Calculated properties

free pair of neutral boron and yttrium atoms, lowest electronic state found, relative to the separated-atom limit
functional: scalar-relativistic LDA
remark: not checked against measurements
pair potential V(r) at r = 0.4 Å: 834.1 eV
pair potential V(r) at r = 0.45 Å: 604.0 eV
pair potential V(r) at r = 0.5 Å: 447.7 eV
pair potential V(r) at r = 0.6 Å: 261.4 eV
pair potential V(r) at r = 0.7 Å: 160.1 eV
pair potential V(r) at r = 0.8 Å: 98.40 eV

an isolated pair of neutral Mg and Cu atoms, lowest electronic state found, relative to the separate atoms
functional: scalar-relativistic r²SCAN
remark: not checked against measurements
pair potential V(r) at r = 1 Å: 53.22 eV
pair potential V(r) at r = 1.1 Å: 33.11 eV
pair potential V(r) at r = 1.2 Å: 20.99 eV
pair potential V(r) at r = 1.3 Å: 13.50 eV
pair potential V(r) at r = 1.4 Å: 8.691 eV
pair potential V(r) at r = 1.5 Å: 5.481 eV

an isolated pair of neutral Ne and Xe atoms, lowest electronic state found, relative to the separate atoms
functional: scalar-relativistic r²SCAN
remark: this method missed its lab check on noble gases' repulsion below 80 eV
pair potential V(r) at r = 3 Å: 0.072 eV
pair potential V(r) at r = 3.25 Å: 0.017 eV

free pair of neutral sulfur and rhenium atoms, lowest electronic state found, relative to the separated-atom limit
functional: scalar-relativistic MP2
remark: not checked against measurements
pair potential V(r) at r = 0.4 Å: 3269.6 eV
pair potential V(r) at r = 0.45 Å: 2307.4 eV
pair potential V(r) at r = 0.5 Å: 1655.7 eV
pair potential V(r) at r = 0.6 Å: 908.4 eV
pair potential V(r) at r = 0.7 Å: 536.1 eV
pair potential V(r) at r = 0.8 Å: 327.5 eV

free pair of neutral xenon and barium atoms, lowest electronic state found, relative to the separated-atom limit
functional: scalar-relativistic PBE0
remark: not checked against measurements
pair potential V(r) at r = 0.35 Å: 10629.9 eV
pair potential V(r) at r = 0.4 Å: 7362.6 eV
pair potential V(r) at r = 0.45 Å: 5268.9 eV
pair potential V(r) at r = 0.5 Å: 3832.9 eV
pair potential V(r) at r = 0.6 Å: 2106.4 eV
pair potential V(r) at r = 0.7 Å: 1285.5 eV

an isolated pair of neutral Ni and Mo atoms, lowest electronic state found, relative to the separate atoms
functional: scalar-relativistic Hartree-Fock
remark: not checked against measurements
pair potential V(r) at r = 0.6 Å: 1015.9 eV
pair potential V(r) at r = 0.7 Å: 545.6 eV
pair potential V(r) at r = 0.8 Å: 308.2 eV
pair potential V(r) at r = 0.9 Å: 182.8 eV
pair potential V(r) at r = 1 Å: 112.4 eV
pair potential V(r) at r = 1.1 Å: 70.91 eV

free pair of neutral vanadium and tantalum atoms, lowest electronic state found, relative to the separated-atom limit
functional: scalar-relativistic PBE0
remark: not checked against measurements
pair potential V(r) at r = 0.7 Å: 637.8 eV
pair potential V(r) at r = 0.8 Å: 360.5 eV
pair potential V(r) at r = 0.9 Å: 207.2 eV

free pair of neutral hafnium and platinum atoms, lowest electronic state found, relative to the separated-atom limit
functional: scalar-relativistic Hartree-Fock
remark: not checked against measurements; lacks spin-orbit coupling, which matters here
pair potential V(r) at r = 1.8 Å: 4.166 eV
pair potential V(r) at r = 2 Å: 0.067 eV

free pair of neutral sulfur and yttrium atoms, lowest electronic state found, relative to the separated-atom limit
functional: scalar-relativistic CCSD(T)
remark: not checked against measurements
pair potential V(r) at r = 0.5 Å: 1206.4 eV
pair potential V(r) at r = 0.6 Å: 686.2 eV
pair potential V(r) at r = 0.7 Å: 427.5 eV
pair potential V(r) at r = 0.8 Å: 280.3 eV
pair potential V(r) at r = 0.9 Å: 185.7 eV
pair potential V(r) at r = 1 Å: 121.8 eV

free pair of neutral potassium and platinum atoms, lowest electronic state found, relative to the separated-atom limit
functional: scalar-relativistic Hartree-Fock
remark: not checked against measurements
pair potential V(r) at r = 0.7 Å: 664.5 eV
pair potential V(r) at r = 0.8 Å: 394.4 eV
pair potential V(r) at r = 0.9 Å: 239.6 eV

free pair of neutral carbon and nickel atoms, lowest electronic state found, relative to the separated-atom limit
functional: scalar-relativistic r²SCAN
remark: not checked against measurements
pair potential V(r) at r = 0.35 Å: 944.9 eV
pair potential V(r) at r = 0.4 Å: 675.8 eV
pair potential V(r) at r = 0.45 Å: 488.2 eV
pair potential V(r) at r = 0.5 Å: 351.8 eV
pair potential V(r) at r = 0.6 Å: 179.6 eV
pair potential V(r) at r = 0.7 Å: 93.80 eV

free pair of neutral indium and rhenium atoms, lowest electronic state found, relative to the separated-atom limit
functional: scalar-relativistic Hartree-Fock
remark: not checked against measurements; lacks spin-orbit coupling, which matters here
pair potential V(r) at r = 1.1 Å: 184.7 eV
pair potential V(r) at r = 1.2 Å: 123.4 eV
pair potential V(r) at r = 1.3 Å: 83.74 eV
pair potential V(r) at r = 1.4 Å: 57.07 eV
pair potential V(r) at r = 1.5 Å: 39.44 eV
pair potential V(r) at r = 1.6 Å: 26.69 eV

an isolated pair of neutral Be and O atoms, lowest electronic state found, relative to the separate atoms
functional: scalar-relativistic MP2
remark: not checked against measurements
pair potential V(r) at r = 0.05 Å: 6743.6 eV
pair potential V(r) at r = 0.15 Å: 1387.5 eV
pair potential V(r) at r = 0.2 Å: 818.4 eV
pair potential V(r) at r = 0.25 Å: 515.0 eV
pair potential V(r) at r = 0.3 Å: 341.1 eV
pair potential V(r) at r = 0.35 Å: 236.5 eV

an isolated pair of neutral Rb and Sb atoms, lowest electronic state found, relative to the separate atoms
functional: scalar-relativistic LDA
remark: not checked against measurements
pair potential V(r) at r = 0.3 Å: 11050.6 eV
pair potential V(r) at r = 0.35 Å: 7563.3 eV
pair potential V(r) at r = 0.4 Å: 5262.2 eV
pair potential V(r) at r = 0.45 Å: 3723.7 eV
pair potential V(r) at r = 0.5 Å: 2726.6 eV
pair potential V(r) at r = 0.6 Å: 1574.2 eV

free pair of neutral cadmium and cesium atoms, lowest electronic state found, relative to the separated-atom limit
functional: scalar-relativistic r²SCAN
remark: not checked against measurements
pair potential V(r) at r = 3.75 Å: -0.081 eV

free pair of neutral niobium and mercury atoms, lowest electronic state found, relative to the separated-atom limit
functional: scalar-relativistic CCSD(T)
remark: not checked against measurements
pair potential V(r) at r = 2.4 Å: 0.401 eV
pair potential V(r) at r = 2.6 Å: -0.126 eV
pair potential V(r) at r = 2.8 Å: -0.303 eV